First-principles data

Formula  Symmetry  Method  Direct absorption onset at α = 1 μm⁻¹ [eV]  Computed optical absorption onset relative to E_g [eV]  Direct absorption onset at α = 10 μm⁻¹ [eV]  Direct optical absorption coefficient α at λ = 589 nm [per μm]  Maximum theoretical PV efficiency for a 0.5-micrometer-thick absorber (direct absorption only) [%]
monoclinic CsSrPS4  P21/m, monoclinic  r2SCAN+rVV10 shifted to the HSE06 gap  4.11  0.50  5.00  0.00  0.0
triclinic C18H13BrS  P-1, triclinic  r2SCAN+rVV10 shifted to the HSE06 gap  3.48  0.08  3.82  0.00  1.3
K2TlBiF6  R3  r2SCAN shifted to the HSE06 gap  5.77  0.59  6.06  0.00  0.0
Cs3P7  P41  r2SCAN+rVV10 shifted to the HSE06 gap  3.16  0.08  3.23  0.00  3.0